First-principles data

originally adsorbate-free Ge(100) with buckled dimer rows in p(2×2) order, with 1.6 F nm⁻² added by adsorption, 1.28 nm² surface cell | r²SCAN+rVV10 (remark: from a provisional projection) | mean ICOHP of the intact back bonds to Ge before the modification (surface Ge bonded to 1 F of the added atoms) -4.86 eV | mean ICOHP of the intact back bonds to Ge after the modification (surface Ge bonded to 1 F of the added atoms) -5.02 eV
Si₀.₅Ge₀.₅(100)-(2×1), with one H on each dimer atom, after adsorbing 4.9 HCl per nm², 1.23 nm² surface cell | r²SCAN+rVV10 (remark: a rebuilt layer, which a real surface needn't reach; from a provisional projection; one random arrangement of the alloy) | mean ICOHP of the intact back bonds to Ge before the modification (lifted surface Si bonded to 3 Cl of the added atoms) -4.98 eV | mean ICOHP of the intact back bonds to Ge after the modification (lifted surface Si bonded to 3 Cl of the added atoms) -5.52 eV